Simulation summary

Crystal; System; Theory; Remark; Reaction energy for dissociation at 0 K [eV]
the gas-phase dissociation CHCl⁻ → CH + Cl⁻; -; ωB97M-V//ωB97X-D3(BJ); not checked against measurements; 1.68
separation of the isolated, weakly bound cluster anion CHClBr2⁻ into CHBr2 and Cl⁻; -; ωB97M-V//ωB97X-D3(BJ); not checked against measurements; 0.88
the gas-phase dissociation Ge(hmds)⁺ → Ge + hmds⁺ (rearranged); hmds: bis(trimethylsilyl)amido; ωB97M-V//ωB97X-D3(BJ); "not checked against measurements; an atom's spin-orbit lowering may be too small"; 3.67
gas-phase dissociation Zn(MeCp)2⁺ → Zn(MeCp) + MeCp⁺; -; ωB97M-V//ωB97X-D3(BJ); "not checked against measurements; a ground state's spin is unsure"; 3.39
unimolecular decomposition ZrCl3I⁻ → I + ZrCl3⁻ in vacuum; -; ωB97M-V//ωB97X-D3(BJ); "not checked against measurements; a ground state's spin is unsure"; 3.70
gas-phase dissociation InMeBr2⁺ → InBr2⁺ + CH3; -; ωB97M-V//ωB97X-D3(BJ); not checked against measurements; 0.89
gas-phase dissociation Nb(OEt)4⁺ → Nb(OEt)3⁺ + OEt; -; ωB97M-V//ωB97X-D3(BJ); "not checked against measurements; a structure keeps a stray imaginary mode"; 4.53
gas-phase dissociation Hf(MeCp)(NMe2)2⁺ → Hf(NMe2)2 + MeCp⁺; -; ωB97M-V//ωB97X-D3(BJ); "not checked against measurements; a ground state's spin is unsure"; 6.97
gas-phase unimolecular decomposition of the FeH(CO)2 cation to the FeH(CO) cation and neutral CO; -; ωB97M-V//ωB97X-D3(BJ); "not checked against measurements; a ground state's spin is unsure; a structure keeps a stray imaginary mode"; 0.99
gas-phase dissociation TeMe(SH)⁺ → Te(SH)⁺ + CH3; -; ωB97M-V//ωB97X-D3(BJ); "not checked against measurements; a ground state's spin is unsure"; 2.76
the gas-phase dissociation Fe(CO)3⁺ → Fe(CO)2 + CO⁺; -; ωB97M-V//ωB97X-D3(BJ); "not checked against measurements; unsure, as CCSD(T) disagrees"; 8.72
gas-phase dissociation Si(OMe)(OEt)⁺ → Si(OEt) + OCH3⁺ (rearranged); -; ωB97M-V//ωB97X-D3(BJ); not checked against measurements; 3.48